BaIrAlO6 (#163)
functional: N12
energy of formation: -1.73 eV/atom